Calculations on AlEt3 adsorbed on α-cristobalite SiO2(101) with 4.9 Si-CH3 per nm² (coverage 0.61 per nm², intact) with ωB97M-V//r2SCAN+rVV10 (remark: not checked against measurements; counts from the monomer, though the vapour can be largely dimers) yield an adsorption energy, defined as E(adsorbate/surface) − E(surface) − E(free adsorbate) of -0.66 eV.
With r2SCAN+rVV10, we obtain for SO2 adsorption on OH- and H-covered Si(100)-2×1, one OH and one H per dimer, all OH on the same side of the row (coverage 0.85 per nm², intact) (remark: not checked against measurements; at best metastable, as a reacted form is lower in r2SCAN+rVV10) an adsorption energy, defined as E(adsorbate/surface) − E(surface) − E(free adsorbate) of -0.57 eV.
With ωB97M-V//r2SCAN+rVV10, we obtain for MeNH2 adsorbed on hydroxylated α-Al2O3(0001), with 15.3 bridging OH per nm² (coverage 0.73 per nm², intact) (remark: not checked against measurements) an adsorption energy, defined as E(adsorbate/surface) − E(surface) − E(free adsorbate) of -0.56 eV.
With r2SCAN+rVV10, we obtain for acetic acid adsorbed on amorphous HfO2 with 6.7 OH per nm² (coverage 0.84 per nm², intact) (remark: not checked against measurements; one small patch, and a learned potential made the glass) an adsorption energy, defined as E(adsorbate/surface) − E(surface) − E(free adsorbate) of -1.33 eV.